According to GGA-PBEsol, the intermetallic Fe$_{2}$Co (11$\bar{2}$0) surface (P$\bar{3}$m1, no. 164) (film thickness 7.9 Å) has a density of electronic states g(E) within roughly 0.2 eV on either side of the Fermi level of 0.747 states/eV per atom, a near-E$_{F}$ spin polarization of -47.03 % and a maximum site-projected spin moment of 2.790 μB.
According to HSE, BeHgZn2Te4 (I-4) has a calculated largest energy gap near the Fermi level of 1.940 eV and a calculated energy separation between the highest filled and lowest empty states of 1.940 eV.
At the r²SCAN level, the intermetallic CoNi$_{3}$ (100) surface (Imm2, no. 44) (film thickness 6.1 Å) shows a work function φ of 4.36 eV.
At the GGA-PBEsol level, a (100) slab of intermetallic Mn$_{3}$Ga$_{2}$Al$_{2}$ (film thickness ~8 Å, plane indexed on the ordered lattice, In replacing the outermost Al atoms) shows a density of electronic states g(E) within roughly 0.2 eV on either side of the Fermi level of 0.697 states/eV per atom, a near-E$_{F}$ spin polarization of -6.39 % and a maximum site-projected spin moment of 2.960 μB.
According to GGA-PBEsol, AgAlSeTe (I2$_{1}$2$_{1}$2$_{1}$, no. 24) has a bulk elastic modulus of 55 GPa.
At the r²SCAN level, a two-dimensional crystal of titanium monofluoride (R$\bar{3}$m, no. 166) (layer count 1) shows a work function φ of 4.10 eV.
At the r²SCAN level, the Ag$_{Zn}$ defect in francium zinc arsenide (FrZnAs) (P$\bar{6}$m2, no. 187) (1 of 12 replaced) shows a substitution energy E$_{sub}$ of 1.02 eV.
At the GGA-PBEsol level, bismuth iron aluminum oxide (Bi$_{2}$FeAlO$_{6}$) (R$\bar{3}$, no. 148) (remark: not the ground state) shows a maximum site-projected spin moment of 3.899 μB.